First-principles data

Calculations on the (0001) surface of Nb5Si3 in P63/mcm (ending in half a plane of Nb over Nb3Si3) with DFT (r2SCAN) yield a surface relaxation Δz of the outer Nb atoms (relative to the slab center, outward positive) of -0.11 Å.